Calculated properties

Calculations on Ga2AsSb(001) with a Ta2B overlayer with r²SCAN with HSE06 band edges (remark: this method failed its lab check) yield an n-type SBH of 0.16 eV and a p-type SBH of 0.26 eV.
Calculations on Pnma MoO3(100) on R-3m YOF(0001) with r²SCAN+rVV10 with HSE06 band edges yield a valence-band offset (MoO3 minus YOF) of -2.01 eV and a conduction-band offset (MoO3 minus YOF) of -5.47 eV.